First-principles data

rev-vdW-DF2 predicts that Re adsorbed on free-standing single-layer 2H-WS$_2$ has an equilibrium charge state at midgap of 0.00 e.